First-principles data

With r2SCAN+rVV10, we obtain for $\mathrm{As_{W}}$ in WBaO$_4$ in C2/c (1 in every 4 substituted) a net μ$_{spin}$ per cell of 1 μB and a largest on-site spin moment of 0.207 μB. With r2SCAN+rVV10, we obtain for Co$_5$B$_2$P in Fmmm a net μ$_{spin}$ per cell of 23.34 μB and a largest on-site spin moment of 1.332 μB.